First-principles data

Crystal  Space group  System  Method  Plasma frequency ωp of the free electrons [eV]
Bi3CuMg2Pd3  P3m1  -  r2SCAN+rVV10, from the optical spectrum  5.42
Ac2RaS3Te3  Pmmn  -  r2SCAN+rVV10, from the optical spectrum  4.98
CsRu2Sb2  I4/mmm  -  r2SCAN, from the optical spectrum  2.81
NaPb3  Pm-3m  -  r2SCAN, from the optical spectrum  7.21
NiPtSc2  Fm-3m  -  r2SCAN, from the optical spectrum  6.09
SnSrTl2  P4/mmm  -  r2SCAN, from the optical spectrum  6.69
LiP2Rh2  I4/mmm  -  r2SCAN, from the optical spectrum  3.81
CSiTi2  P63/mmc  wavelength: 532, thickness: 10  PBEsol, from the optical spectrum  4.68